La₃Cu₄P₄O₂ in I4/mmm, neutral P monovacancy (5-fold site), pure-element reservoirs, 26-atom supercell by r2SCAN -> formation energy 1.4 eV
Ba₃Ta₂O₇ in I4/mmm, neutral Ta monovacancy, pure-element reservoirs, 24-atom supercell by TM (remark: doubtful: it includes the strain energy of another functional's geometry) -> formation energy 4.4 eV
Hf4NbCN4 in Cm, neutral Nb-on-Hf antisite (site 4 of 4), 30-atom cell, from the pure elements by SevenNet-0 (machine-learned potential) -> formation energy 1.4 eV
Ba₂ZnReO₆ in Fm-3m, neutral O monovacancy, pure-element reservoirs, 40-atom supercell by r2SCAN -> formation energy 4.8 eV
Pt₁₃Ag₃ in Amm2, neutral Pt antisite on the Ag site (next to 2 Ag and 10 Pt), 32-atom simulation cell, Pt-rich chemical potentials by GAM (remark: doubtful: it includes the strain energy of another functional's geometry) -> formation energy 0.2 eV
HfTaSe in P4/nmm, neutral Hf monovacancy, pure-element reservoirs, 24-atom supercell by optB88-vdW (remark: doubtful: it includes the strain energy of another functional's geometry) -> formation energy 2.3 eV
Ti₅NbAl₂C₄ in P3m1, neutral Nb monovacancy, pure-element reservoirs, 48-atom supercell by PET-OMAD-S (machine-learned potential) -> formation energy 4.6 eV
Au₅Ag in Amm2, neutral interstitial H atom, 36-atom simulation cell, Ag-rich chemical potentials by HSE06 (remark: doubtful: it includes the strain energy of another functional's geometry) -> formation energy 0.8 eV
Nb3WS8 in Cm, neutral B interstitial, 36-atom cell, from the pure elements by PET-OMAD-S (machine-learned potential) (remark: doubtful: it includes the strain energy of another functional's geometry) -> formation energy 0.1 eV
Mg₂NbIn in P4/mmm, neutral In monovacancy, pure-element reservoirs, 32-atom supercell by AM05 (remark: doubtful: it includes the strain energy of another functional's geometry) -> formation energy 2.8 eV
Pt₅S₂Se₃Te₅ in P3m1, neutral Se antisite on the Pt site (site 2 of 5), pure-element reservoirs, 60-atom supercell by PET-OMat-S (machine-learned potential) (remark: doubtful: it includes the strain energy of another functional's geometry) -> formation energy 1.9 eV
In7As5Sb2 in I-4m2, neutral In vacancy (site 3 of 4), 28-atom cell, from the pure elements by r2SCAN+rVV10 (remark: doubtful: it includes the strain energy of another functional's geometry) -> formation energy 2.9 eV
rutile-type zirconium dioxide, neutral O self-interstitial, 24-atom simulation cell, Zr-rich chemical potentials by LDA (remark: doubtful: it includes the strain energy of another functional's geometry) -> formation energy 6.1 eV
NaTi₅Se₈ in C2/m, neutral Se monovacancy (site 3 of 4), pure-element reservoirs, 28-atom supercell by r2SCAN -> formation energy 3.5 eV
WMoCrC₃ in P3m1, neutral Mo monovacancy, pure-element reservoirs, 24-atom supercell by r2SCAN -> formation energy 5.8 eV
CsSrN₉ in C2/c, neutral interstitial Ar atom, pure-element reservoirs, 44-atom supercell by r2SCAN -> formation energy 1.3 eV
Cd4Zn2Se5Te in Cm, neutral Zn vacancy (next to 3 Se and 1 Te), 36-atom cell, from the pure elements by AM05 (remark: doubtful: it includes the strain energy of another functional's geometry) -> formation energy 2.7 eV
LiZr₃ in I4/mmm, neutral Li monovacancy, 32-atom simulation cell, Zr-rich chemical potentials by MACE-MPA-0 (machine-learned potential) -> formation energy 2.3 eV
sodium sulphite in P-3, neutral S monovacancy, pure-element reservoirs, 36-atom supercell by optB86b-vdW (remark: doubtful: it includes the strain energy of another functional's geometry) -> formation energy 9.5 eV
BaCuGa3 in I4mm, neutral Cu vacancy, 25-atom cell, from the pure elements by MACE-MPA-0 (machine-learned potential) -> formation energy 0.8 eV
Ag2CuSnTe4 in I-42m, neutral H interstitial, 32-atom cell, from the pure elements by BEEF-vdW (remark: doubtful: it includes the strain energy of another functional's geometry) -> formation energy 0.8 eV
HfZrTi₂Si₈ in Pmm2, neutral Ti monovacancy (site 1 of 2), pure-element reservoirs, 48-atom supercell by r2SCAN-L (remark: doubtful: it includes the strain energy of another functional's geometry) -> formation energy 2.8 eV
ZrIr₂Pt in P4/mmm, neutral Pt antisite on the Ir site, pure-element reservoirs, 32-atom supercell by PBEsol -> formation energy -0.4 eV
Na2Li2HfO4 in C2/m, neutral Na vacancy, 27-atom cell, from the pure elements by r2SCAN -> formation energy 4.1 eV